{"formula": "trigonal CoAg₂Cu₃", "sg": "P3̄m1, no. 164", "case": "(112̄0) facet, slab thickness = 8.0 Å", "xc": "GAM", "remark": "doubtful: it includes the strain energy of another functional's geometry", "surface energy per unit area [J m⁻²]": 1.02}